| compound | case | method | remark | result |
|---|---|---|---|---|
| MoOCl4 on Mo3Si(110) with Si termination and an H precoverage of 14.8 per nm² | periodic surface cell of 1.35 square nanometres | rev-vdW-DF2 | the layer rearranges into a higher form than its reference, and a lower one may exist; it may split as it lands | longest Mo-Cl bond length in the adsorbate 2.62 Å; Mo–O bond length in the adsorbate 2.16 Å |
| Mo((CH3)3CN)2Cl2 adsorbed on Mo(110) precovered with 5.7 CH3 per nm² | 1.75 nm² cell | rev-vdW-DF2 | a ligand has nearly left the adsorbed molecule | longest Mo-Cl bond length in the adsorbate 2.96 Å |